First-principles data

| Compound | Symmetry | System | Theory | Remark | Result |
|---|---|---|---|---|---|
| polar Pca2₁ phase of Hf₀.₅Zr₀.₅O₂ with 6.25 cat.% Ti | - | stress-free, single Hf₁₅Zr₁₅Ti₂O₆₄ special quasirandom structure, collective polarization reversal through the Pbcm intermediate with oxygen crossing the cation planes | r²SCAN+rVV10 | this method missed its lab check; real films switch at far lower fields | intrinsic switching field from the maximum slope of the energy path, forward 14.6 MV/cm; ideal coercive field from the steepest point of the switching energy profile, backward 14.6 MV/cm |
| amorphous In-Ga-Zn oxide (In:Ga:Zn = 3:1:2) | - | O atom (neighbours Ga at 1.84 Å (which has 4 O), Zn at 1.94 Å (5 O), In at 2.33 Å (5 O), In at 2.36 Å (6 O)), defect-free, quenched sample 2, 1 eV broadening, energy scale calibrated to ZnO's measured peak | r²SCAN with a full core hole | such values missed their lab check; a learned potential made the glass | O K-edge absorption onset at a cross section of 0.25 Mb 532.11 eV; spectral centroid Ec of the oxygen K-edge absorption in the range 528 to 548 eV 538.60 eV; O K-edge XANES peak energy (peak 1 of 4) 533.8 eV; O K-edge absorption peak energy (2nd of 4 peaks) 535.4 eV; position of the 3rd of 4 oxygen K-edge X-ray absorption peaks 538.8 eV; energy of the 4th of 4 peaks in the oxygen K-edge X-ray absorption spectrum 547.2 eV |
| intermediate in the aqueous cleavage of the Si-H bond of Si(SiH3)3-H (a cluster model of silicon) by water (helped by F⁻) | - | 3 further explicit waters, etchant at 1 mol/L, associative path; at this point: adduct | ωB97M-V/SMD//B3LYP-D4 | - | Si–H(leaving group) Wiberg bond index 0.64; intrinsic atomic orbital (IAO) charge on the Si center 0.26 e; partial charge on the leaving hydrogen from intrinsic atomic orbital analysis -0.29 e; Si-O WBO (newly formed bond) 0.33 |
| reaction H2* → 2 H* on Al-terminated θ-CuAl2(001) precovered with 15.7 Al per nm² | - | A = 1.46 nm² | RPBE//rev-vdW-DF2 | not checked against measurements; a stray imaginary mode, so a lower structure may lie near | ΔrE for separately adsorbed species -0.13 eV |
| cleavage of the Si–Ge bond by aqueous F⁻ in the SiH₂(GeH₃)-GeH₃ cluster model of SiGe | - | 3 extra explicit H2O, [etchant] = 1 M, associative pathway | LC-ωPBE-D3(BJ)/SMD//B3LYP-D4 | this method missed its lab check | complexation free energy at 25 °C (reactant complex minus separated reactants) 34.8 kJ mol⁻¹; Gibbs energy of activation Δ‡G for TS1 measured from the isolated reactants (formation of the Si-F bond, 25 °C) 66.1 kJ mol⁻¹; relative free energy ΔG of the adduct IM1 at 25 °C (separated reactants taken as zero) 60.3 kJ mol⁻¹; Gibbs free energy of the second intermediate (bond cleaved, new group on the central atom) relative to the separated reactants at 25 °C 96.0 kJ mol⁻¹; Gibbs free energy of intermediate 3 (bond cleaved, new group on the central atom) relative to the separated reactants at 25 °C 92.5 kJ mol⁻¹; relative Gibbs energy of TS4 (hydrogen transfer, 25 °C, separated reactants taken as zero) 95.7 kJ mol⁻¹ |
| alpha-quartz SiO2 | P3221 | C on Si's site next to P on Si's site, charge 0, spin 1/2, about C1 symmetry, nucleus: O with 1 C at 1.35 Å and 1 Si at 1.62 Å, 1.35 Å from the atom with the most spin | HSE06 | this charge is never the stable one | ¹⁷O isotropic hyperfine coupling constant -19.1 MHz; ¹⁷O dipolar hyperfine coupling T (A∥ = a_iso + 2T) -16.5 MHz; ¹⁷O nuclear quadrupole coupling e²Qq/h -9.43 MHz; EFG asymmetry parameter η 0.27; net spin within the atom's Voronoi cell 0.088 electrons; l = 0 projected spin population in the atom's PAW sphere 0.002 electrons |
| the gas-phase reaction CH3NCO → CH3N + CO | - | - | rev-vdW-DF2//PBE0-D3(BJ) | not checked against measurements | heat of reaction, ΔH, at 298 K 350.5 kJ mol⁻¹ |
| GaInO₄Zn | No. 10 | Al replacing Ga paired with a Zn-site vacancy, Ga/Zn row ordering, q = -2, point group C1 | HSE06 at r²SCAN's lattice | - | average distance between the defect Al atom and 3 neighboring O atoms 1.805 Å |